Y/F co-substituted tetragonal HfO2 of space group P42/nmc, with Y on 3.12% of cation sites and F on 1.56% of anion sites, fully relaxed, single Hf31YO63F SQS / r2SCAN+rVV10 / mass density ρ: 10.400 g/cm3 / effective frequency of the polar phonons: 110 1/cm
HCOOH* → CHOH* + O* on Ru(0001) precovered with 5.9 Cl/nm², lateral cell area: 1.02 nm² / rev-vdW-DF2 (remark: this method missed its lab check on clean surfaces' barriers) / activation energy from the adsorbed reactant: 1.07 eV / coverage-induced shift of the transition-state energy from its clean-surface value, both relative to the gas phase: 0.48 eV
bare Ir(111), band of the rock of CH3 bonded to N (the 4th highest in wavenumber of 4 such; 5 modes per cell) at the reacting site after the step Hf(NMe2)4 → Hf(NMe2)3* + NMe2*, 1.0 nm² cell / r2SCAN+rVV10 (remark: such values missed their lab check in r2SCAN+rVV10; the product may have lower forms) / ω_harm (intensity-weighted mean): 1077 1/cm / ω_harm (D in place of H): 827 1/cm
H_i near the SiO2/4H-SiC(0001) and (000-1) interfaces (structure model 3), 4.7 Å into the 4H-SiC from interface 2, the C face, (000-1), of 4H-SiC against SiO2, bonded to 1 C at charge +1, bonded to 3 Si at charge -1 / r²SCAN (remark: one site in one model; the same calculation in HSE06 missed its lab check) / U_eff (q = 0): -1.00 eV
α-cristobalite SiO2(101) surface with 4.9 single silanol groups/nm², reaction O-Si(SiCl3)Cl2* + Me2NNH2 → O-Si(SiCl3)Cl(NHNMe2)* + HCl (co-reactant's ligand exchange; following O-H* + Si2Cl6 → O-Si(SiCl3)Cl2* + HCl; the grafted Si is bonded to one O of the surface; SiCl3 = trichlorosilyl), lateral cell size 1.63 nm² / HSE06-D3(BJ)//r2SCAN+rVV10 with a ωB97M-V cluster correction (remark: not checked against measurements) / ΔE_ads of the pre-reaction complex (negative when bound): -0.89 eV / net energy change from isolated reactants to isolated products: -0.04 eV / ΔE (separated reactants → adsorbed products, before desorption): -0.37 eV / desorption energy of the gas-phase product: 0.33 eV
aqueous cleavage of the Sn-O bond of Sn(OH)3-OZn(OH)(H2O)2 (a cluster model of an oxide of In, Ga, Zn or Sn, such as IGZO or ITO) by acid hydrolysis with H3O⁺, 1 M etchant, +3 explicit H2O, hydrolytic cleavage / B3LYP-D4/C-PCM (remark: this method missed its lab check; the metal has fewer neighbors than in many solids, so may react far more easily than its film; the metal may hold too few waters; ωB97M-V's barriers on metals are below measured ones; forms with a further bridge, which can be much lower, were left out) / G(top) − G(bottom) at 25 °C for the two points that set the ωB97M-V barrier: 48.6 kJ mol⁻¹
amorphous HfAl2O5, one Ar atom, at one cell's lowest site, centred 0.64 Å from the nearest atom of the undisturbed glass, closest contact Ar to Al 2.63 Å / PBE0-D3(BJ) on r2SCAN+rVV10 geometries (remark: not checked against measurements; a learned potential made the glass; bonds of the glass change) / E(host + dissolved gas) − E(host) − E(free gas): 1.17 eV
Si3Ge:In (P-4m2, [In] = 3.8×10²⁰ cm⁻³, 3.12% of Ge sites), chemically ordered alloy, periodic neutral impurities, r2SCAN lattice of the undoped host, spin-orbit coupling neglected / LAK on r2SCAN geometries (remark: the same calculation in HSE06 missed its lab check) / calculated bandgap shift of the undoped host with the same number of holes and a uniform compensating background: 0.007 eV / m*_opt (undoped host + jellium, same hole concentration): 0.340 m_0 / unscreened intraband plasma energy ħω_p of the undoped host cell charged with an equal number of holes in jellium: 1.24 eV
an adlayer of iPr-amd on Al/Cu-terminated η2-CuAl(001) (axes b < c < a), 1.48 nm² cell, iPr-amd: N,N'-diisopropylacetamidinate / optB88-vdW//rev-vdW-DF2 (remark: not checked against measurements; at best metastable in rev-vdW-DF2; may be far too high, as forms that rebuild the surface were set aside) / coverage-dependent average formation energy per adsorbate, θ = 2.7 nm⁻², relative to CH4, NH3 and H2 in the gas phase: 6.17 eV
a-InZnO (In:Zn = 2:1), In atom (bonded to 5 O; to 6 O without the defect; 2.48 Å from the defect) at an O vacancy (charge 0; the missing O was bonded to 3 In; nearest metals In at 1.7 Å, In at 2.3 Å, In at 2.5 Å, In at 3.0 Å and In at 3.2 Å) / HSE06 on r2SCAN geometries (remark: such values missed their lab check, which had only other elements; a learned potential made the glass; the structure isn't a minimum in HSE06) / ¹¹⁵In NMR quadrupolar coupling parameter C_Q: -321 MHz
the reaction SiH3N(CH3)2* → N(CH3)2* + SiH3* on Si-terminated NbSi2(10-12) precovered with 5.2 I per nm², 1.53 nm² cell / optB88-vdW//rev-vdW-DF2 (remark: the same calculation in rev-vdW-DF2 missed its lab check on clean surfaces' barriers; the layer rearranges into a higher form than its reference, and a lower one may exist; it binds differently on the clean surface; further bonds break past the saddle) / coverage-induced shift of the transition-state energy from its clean-surface value, both relative to the gas phase: 2.02 eV
reaction of TiCl4 with HBr to form TiBrCl3 and HCl in the gas phase / ωB97X-D3(BJ) / Ti–Cl bond distance (reacting bond, first reactant): 2.16 Å / Ti–Cl Mayer bond order in the first reactant (reacting bond): 1.20 / Hirshfeld charge of Ti in the first reactant: 0.42 e / H–Br bond length (reacting bond, second reactant): 1.42 Å / Mayer bond order in reactant 2 of the H–Br bond involved in the reaction: 0.99
first TS in the Si-Ge bond-breaking reaction of OH⁻(aq) with the SiGe model cluster SiH2(GeH3)-GeH3, 1 further explicit water, etchant at 1 mol/L, associative path; at this point: Si-O forms / B3LYP-D4/C-PCM / r(Si–Ge_leaving): 2.380 Å / imaginary frequency magnitude: 97 1/cm / r(Si–O, forming): 2.542 Å / angle of the bond being formed to the leaving-group bond: 79 deg
one Ga atom filling a single Ti vacancy 1.1 Å beneath the Si/Ti-terminated (0001) facet of Ti5Si3 / BEEF-vdW on rescaled rev-vdW-DF2 geometries (remark: the same calculation in rev-vdW-DF2 missed its lab check on pure metals) / substitution energy of Ga for Ti (Ga referenced to gas-phase GaH3 minus 3/2 H2, Ti to solid Ti): 0.20 eV
loss of H⁻ from TeH(NiPr2) on gas-phase electron attachment to leave neutral Te(NiPr2) / ωB97M-V//ωB97X-D3(BJ) (remark: not checked against measurements) / minimum energy thermochemically required for the reaction at 0 K: 1.68 eV
amorphous indium gallium zinc oxide with an atomic ratio of In:Ga:Zn = 2:3:1, In atom (bonded to 5 O; 3.75 Å from the defect) at interstitial H (charge +1; as a hydroxyl; nearest metals Ga at 2.4 Å, Ga at 2.5 Å, In at 2.7 Å, Ga at 2.9 Å and Ga at 3.0 Å) / r²SCAN (remark: such values missed their lab check, which had only other elements; a learned potential made the glass) / ¹¹⁵In NMR quadrupolar coupling parameter C_Q: -194 MHz / quadrupolar asymmetry parameter η_Q: 0.57
Ga3AlP4 in P-43m, Sb on Al's site, an ordered alloy / r2SCAN with HSE06 band edges / transition level ε(2+/+) measured from the VBM: 1.11 eV / transition level ε(2+/+) measured down from the CBM: 1.18 eV / transition level ε(+/0) measured from the VBM: 1.55 eV / transition level ε(+/0) measured down from the CBM: 0.74 eV
shorted capacitor of wurtzite AlN (0001) on Pt(111) and under Ti-ended TiN(111), 8 cation planes thick, fcc Pt and rock-salt TiN strained to fit the film, abrupt single-domain model, polarized toward the top interface / HSE06 band edges on the r2SCAN+rVV10 line-up (remark: this method missed its lab check; an electrode reconstructed) / n-type SBH (polarization away from the interface): 3.55 eV / electron barrier Φ_e at the interface with positive bound polarization charge: 2.67 eV / hole injection barrier at the electrode from which the polarization points away: 2.09 eV / hole barrier height for polarization directed toward the interface: 2.98 eV
Al2Pt in Fm-3m, diffusion of interstitial nitrogen, P_NH3 = P_H2 = 1 bar, hypothetical dilute solution with compound formation suppressed / r2SCAN+rVV10 + harmonic transition-state theory on rescaled r2SCAN geometries and vibrations (remark: not checked against measurements; the lowest interstitial has a host atom off its site, which may take a high barrier to reach; in the undisturbed crystal it would dissolve less, bind to vacancies much more strongly and perhaps move faster) / log10 P (permeability in atoms/m/s, T = 100 °C): -7.2 / log10 P (permeability in atoms/m/s, T = 400 °C): 6.8
GaP in F-43m, substitutional C solute on the Ga site at a coherent (111) twin boundary, rotation twin, charge state +1, relative to the same bulk site on the lower-energy side of the polar boundary / HSE06 on r2SCAN geometries (VASP) (remark: not checked against measurements; uncertain by about 0.005 eV from the potential step across the fault) / site energy at 1.2 Å from the fault center toward the anion face (hexagonal stacking): 0.045 eV / site energy at 2.0 Å from the fault center toward the cation face (cubic stacking): -0.033 eV
gaseous NiCl2(NMe3), name: dichloro(trimethylamine)nickel / binary-encounter-Bethe (BEB) theory on G0W0 levels//ωB97X-D3(BJ) (remark: not checked against measurements) / total electron impact ionisation cross-section at 12 eV: 0.641 Å² / total electron impact ionisation cross-section at 15 eV: 2.68 Å² / total electron impact ionisation cross-section at 20 eV: 6.88 Å² / total electron impact ionisation cross-section at 30 eV: 13.3 Å² / total electron impact ionisation cross-section at 50 eV: 18.9 Å² / total electron impact ionisation cross-section at 70 eV: 20.4 Å²
gaseous SnCl4(py), name: tetrachloro(pyridine)tin / G0W0@ωB97X-D3(BJ)//ωB97X-D3(BJ) (remark: not checked against measurements) / E_B of occupied level 14 (numbered from the HOMO, degenerate levels grouped): 17.1 eV / E_B of occupied level 15 (numbered from the HOMO, degenerate levels grouped): 17.1 eV / E_B of occupied level 16 (numbered from the HOMO, degenerate levels grouped): 17.4 eV / E_B of occupied level 17 (numbered from the HOMO, degenerate levels grouped): 19.1 eV / E_B of occupied level 18 (numbered from the HOMO, degenerate levels grouped): 21.8 eV / E_B of occupied level 19 (numbered from the HOMO, degenerate levels grouped): 23.9 eV
NbB2 in P6/mmm, Fe(B) center / PBEsol on r2SCAN geometries (remark: not checked against measurements) / dissolution energy of Fe with elemental bulk Fe and B as reference states: 0.81 eV
reaction Al(CH3CH(CH2)CH3)2(dmap)* → Al(CH3CH(CH2)CH3)2* + dmap* on Al-terminated NiAl(100), dmap: 1-dimethylamino-2-propoxide / harmonic transition-state theory on rev-vdW-DF2 (remark: this method missed its lab check on barriers) / log10 of the forward rate constant in s⁻¹ at 200 °C: 6.3 / log10 of the forward rate constant in s⁻¹ at 300 °C: 7.7 / log10 of the forward rate constant in s⁻¹ at 400 °C: 8.7 / log10 of the backward rate constant in site⁻¹ s⁻¹ at 300 °C and unit coverages: 5.9 / reactive sticking coefficient at 300 °C (log10): 0.0
bare TiN(100), Al atom (bonded to H and 2 C, and to N of the surface) of intact adsorbed AlHMe2, coverage 0.86 per nm² / PBEsol ΔSCF on r2SCAN+rVV10 geometries (remark: its lab check passed, but had no case like this; its calibration, in a metal, may not carry over) / Al 2p3/2 core-level binding energy (CLBE, Fermi-level reference, aligned to one measured peak): 73.43 eV
InN in P63mc, wurtzite phase, under uniaxial tensile stress in the [0001] direction / RPBE / true tensile stress σ at ε = 14.2%: 18.2 GPa / true tensile stress σ at ε = 15%: 18.1 GPa / true tensile stress σ at ε = 15.6%: 17.9 GPa / true tensile stress σ at ε = 16.2%: 17.6 GPa / true tensile stress σ at ε = 17.5%: 16.2 GPa
Br-for-NH2 exchanged GaN(10-10) at 2.0 per nm², with one NH2 on each top Ga and one H on each top N before the exchange, reaction NH2(surface) + HBr(g) → Br(surface) + NH3(g), A = 0.99 nm² per surface cell / r2SCAN+rVV10 (remark: not checked against measurements) / avg. reaction energy, zero to current coverage: -1.20 eV / mean ΔE_rxn from 1.0 nm⁻² up to this coverage: -1.18 eV
HfB2 in P6/mmm, molybdenum diffusion by exchange with a vacancy, occupying the Hf lattice site, associated with a missing Hf atom / optB86b-vdW on r2SCAN geometries (remark: the same calculation in r2SCAN missed its lab check; may not be converged with the cell's size; a lower path may be missing) / activation energy of diffusion at a fixed vacancy concentration: 6.06 eV
F-terminated α-Al2O3(0001) (10.2 F/nm²), reaction Al* + F* + SiBr4(g) → AlBr* + SiFBr3(g) at a top Al atom (originally bonded to 3 F and 3 O), reconstructed surface, 1.37 nm² cell / HSE06-D3(BJ)//r2SCAN+rVV10 (remark: not checked against measurements; the surface has many rebuilt forms, and lower ones may exist) / reaction energy of the ligand's uptake: -0.66 eV
bare RuAl(110), ordered monolayer of the carboxylic acid C12H24O3 (R-COOH → RCOO* + ½ H2, R = 11-hydroxyundecyl), 5.32 molecules per nm², 2 per cell / optB88-vdW on rev-vdW-DF2 geometries (remark: not checked against measurements; r2SCAN+rVV10's magnetism here may be an artefact) / ΔE_rxn per molecule (vs uncoated surface + gas, negative if favourable): -2.98 eV
bare monoclinic HfO2(-111), one impact of a neutral 25 eV F atom, incident along the normal, on a line that passes 0.80 Å from O 1.2 Å below the top and 1.59 Å from Hf 1.2 Å below the top, slab at 0 K, depths below the host's highest atom, negative above it / r2SCAN molecular dynamics (remark: one trajectory, not a mean) / projectile depth at 22.1 fs: 0.74 Å / projectile depth at 29.5 fs: 1.23 Å / projectile depth at 52 fs: 2.21 Å / projectile depth at 120.3 fs: 2.92 Å / projectile depth at 194.5 fs: 2.72 Å / projectile depth at 276.8 fs: 2.51 Å
pristine Al(111), ordered monolayer of the carboxylic acid C11H5F17O2 (R-COOH → RCOO* + ½ H2, R = 1H,1H,2H,2H-perfluorodecyl), 2.9 × 10¹⁴ molecules/cm², 1 per cell / rev-vdW-DF2 (remark: this kind of calculation missed its lab check; such changes were mostly too negative; a thicker slab binds a little more weakly) / work-function modification Δϕ due to the coating: 0.30 eV